Computed values

We ran GGA-PBEsol on nickel (Fm-3m, cubic) (in tension along [100], other stresses relaxed) (remark: past the first instability in PBEsol) and found that its frequency of the softest non-translational phonon mode in a small supercell under 15% tensile strain (negative values denote imaginary modes) is 1.69 THz, its frequency of the softest non-translational phonon mode in a small supercell under 17.5% tensile strain (negative values denote imaginary modes) is 0.99 THz, its frequency of the softest non-translational phonon mode in a small supercell under 20% tensile strain (negative values denote imaginary modes) is -0.80 THz and its frequency of the softest non-translational phonon mode in a small supercell under 30% tensile strain (negative values denote imaginary modes) is -3.73 THz. When cobalt monosilicide (P2$_1$3, cubic) (B20 structure, in shear on (001) along [100], other stresses relaxed) is calculated with r²SCAN, the lowest Γ-point optical mode frequency at a shear strain of 17.5% (imaginary frequencies given as negative) is 4.34 THz.